| crystal | space group | case | method | remark | result |
|---|---|---|---|---|---|
| the reaction Ru(CH2CHCHCH2)(CO)3* → Ru(CH2CHCHCH)(CO)3* + H* on Ru(0001) precovered with 7.5 CO per nm² | - | 1.59 nm² cell | RPBE//rev-vdW-DF2 | the reactant is unbound in this method, so this means little | activation energy (E_a) relative to the adsorbed reactant state 1.35 eV |
| SiO2(101) (α-cristobalite, single SiOH: 4.9 nm⁻²) | - | C atom (bonded to 2 H, O and C; one of 4 alike) of intact adsorbed Ti(OEt)4, coverage 0.61 per nm² | HSE06 ΔSCF on r2SCAN+rVV10 geometries | not checked against measurements | core-level C 1s binding-energy shift (relative to C bonded to 2 H, O and C in gaseous Ti(OEt)4) -0.39 eV |
| VN | No. 187 | vacancy-mediated Si diffusion, on V's site, paired with a vacancy of V, rich limits set by the pure elements or spontaneous vacancies, ignoring other compounds | r2SCAN | this method missed its lab check; a structure wasn't relaxed in its final electronic state; diffusion in real samples may be far faster | Q with thermal equilibrium vacancies (V-rich limit) 6.50 eV; Q with thermal equilibrium vacancies (N-rich limit) 3.79 eV |
| Si-O bond-breaking step in wet etching of Sn silicate by aqueous HF2⁻ (cluster model SiF3-OSn(OH)3) | - | 3 further explicit waters, etchant at 1 mol/L, associative path | ωB97M-V/SMD//B3LYP-D4 | this method missed its lab check; includes the metal's uptake of water; the metal may hold too few waters; forms with a further bridge, which can be much lower, were left out | ΔE_elec of the adduct intermediate Int3 vs. separated reactants -166.7 kJ mol⁻¹; TS4 (2-fold H transfer) ΔE_el vs. infinitely separated reactants -157.4 kJ mol⁻¹; relative electronic energy of intermediate 4 (adduct, separated reactants = 0) -157.5 kJ mol⁻¹; ΔE_elec(separated reactants → TS5, Si–O bond breaking) -133.1 kJ mol⁻¹; E_elec(PC) rel. to isolated reactants -183.6 kJ mol⁻¹ |
| Mg cluster with 6 atoms on Al(111) | - | lowest form found, unreacted with the surface | RPBE | the same calculation in r2SCAN+rVV10 missed its lab check | E_b/n relative to isolated adatoms (positive = attractive) 0.32 eV; ΔE for detaching one adatom to infinite separation on the surface 0.39 eV; formation energy per atom with respect to bulk metal 0.21 eV; per-atom atomization energy of the supported cluster, to free atoms and the bare surface 1.12 eV; E_frag (4 + 2 atoms, fragments adsorbed) 0.52 eV; E_frag (3 + 3 atoms, fragments adsorbed) 0.55 eV |
| lanthanum-doped Hf0.5Zr0.5O2 in the polar Pca2_1 phase, La on 12.5% of cation sites with compensating V_O on 3.12% of O sites | - | (111) film at 0% biaxial strain, one quasi-random Hf14Zr14La4O62 cell, lowest unconstrained path found for polarization reversal in 32 formula units | r2SCAN+rVV10 | not checked against measurements; the saddle is unconfirmed; may be too low | energy barrier for polarization reversal 63.8 meV per formula unit |
| wurtzite AlN | P63mc | Mg on Al's site next to interstitial H, charge +1, spin 1/2, about Cs symmetry, nucleus: Mg with 4 N at 1.98 to 2.23 Å, part of the defect, 2.23 Å from the atom with the most spin | r2SCAN on HSE06 geometries | the sign means little, as η is near 1 | e²qQ/h for ²⁵Mg -16.0 MHz |
| cubic In2O3 | - | As dopant on an O site (As_O) | DD-RSH-CAM | an unsure finite-size correction; the carriers may be the host's own; a charge may not be stable; the host's gap may be too wide; this method missed its lab check | (7+/5+) level relative to the valence band maximum 1.49 eV; (7+/5+) level's depth below the conduction band minimum 2.19 eV |
| the reaction Ta(CH3O)4(NH)* → Ta(CH3O)4N* + H* on N-terminated ε-TaN(10-11) | - | - | r2SCAN+rVV10//rev-vdW-DF2 | this method puts whole depositions too far uphill | energy change of the surface reaction, each species adsorbed on its own -0.88 eV |
| oxygen vacancy near the GeO2/Ge(111) interface | - | 1.4 Å into the amorphous GeO2 from interface 1, at a site bonded to 2 Ge | TASK | one site in one model; one charge is only metastable; the same calculation in HSE06 missed its lab check | E_t − E_v (+2/0), Ge -1.18 eV |
| boron interstitial at the coincident-site interface joining IrAl(110) to the Ta-terminated WC-type TaN(0001) face | - | one solute atom per 1.14 nm², matched at 9:16 surface cells, rotated by 5.9°, TaN strained by -0.4% and -4.2% | RPBE | the same calculation in r2SCAN missed its lab check; an idealized interface, with no sites tried inside the TaN; the conductor would break within itself first | change in Griffith work of interfacial separation per solute atom (Rice-Wang, negative if embrittling), solute on the TaN fracture surface 0.21 eV |
| interstitially incorporated Al in amorphous Hf2Si2O5N2 | - | charge +3, mean over cells' lowest sites | r2SCAN | this method missed its lab check; a learned potential made the glass | minimum interatomic distance to Al 1.76 Å |